When a (01-12)-oriented surface of rhombohedral Cu<sub>8</sub>Y (R-3m) is calculated with r²SCAN, the γ<sub>surf</sub> is 1.56 J/m2.

We ran r²SCAN on a (001)-oriented surface of tetragonal PrB<sub>2</sub>C<sub>2</sub> (P4/mbm) and found that its γ<sub>surf</sub> is 1.59 J/m2.

When a (001)-oriented surface of o-trizirconium tetranitride is calculated with r²SCAN, the γ<sub>surf</sub> is 2.04 J/m2.

We ran r²SCAN on the (111) surface of In7GeCAs7S32 (P1) (remark: may be polar) and found that its γ<sub>surf</sub> is 0.35 J/m2.

We ran r²SCAN on a (112)-oriented surface of tetragonal Hf<sub>3</sub>SiO<sub>8</sub> (I-42m) and found that its γ<sub>surf</sub> is 1.66 J/m2.

We ran r²SCAN on a (0001)-oriented surface of rhombohedral Hf<sub>5</sub>Ca<sub>3</sub>C<sub>5</sub>O<sub>3</sub> (R3m) and found that its γ<sub>surf</sub> is 1.58 J/m2.

When a (112)-oriented surface of tetragonal La<sub>2</sub>PbSe<sub>4</sub> (I-42d) is calculated with r²SCAN+rVV10, the γ<sub>surf</sub> is 0.66 J/m2.

We ran r²SCAN on the (100) surface of Ba4W3S7 (Fm-3m) and found that its γ<sub>surf</sub> is 0.31 J/m2.